Calculated properties

With HISS, we obtain for Ca on In's site in bixbyite In2O3 (Ia-3) (on the In site with 6 O neighbours at a mean 2.18 Å, net spin 2 μB at charge +1 and 1 μB at charge 0) (remark: the same atoms are lower as another defect; such values missed their lab check) an effective mode energy in charge state +1, one-dimensional +1/0 configuration coordinate of 26 meV, a Franck–Condon energy EFC in final charge state 0, from the ground-state geometry of initial charge state +1 of 1.48 eV, a HR factor, q = 0, starting at the q = +1 geometry of 42, an effective mode energy in charge state 0, one-dimensional +1/0 configuration coordinate of 33 meV and a FWHM at 0 K of the luminescence from electron capture by a centre of charge +1 of 0.53 eV.

Calculations on a complex of Li at the Zn position and N at the O position in indium gallium zinc oxide (P2/m) (no cation disorder, O site with first shell of 2 Ga + 2 Zn at mean distance 2.03 Å, net spin moment 1 μB in charge state +1 and 0 μB in charge state 0) with r²SCAN (remark: one charge is never the lowest (negative U); the spin is unsure; such values missed their lab check) yield an effective mode energy in charge state +1, one-dimensional +1/0 configuration coordinate of 31 meV, a Franck–Condon energy EFC in final charge state 0, from the ground-state geometry of initial charge state +1 of 1.29 eV, a HR factor, q = 0, starting at the q = +1 geometry of 39 and an effective mode energy in charge state 0, one-dimensional +1/0 configuration coordinate of 29 meV.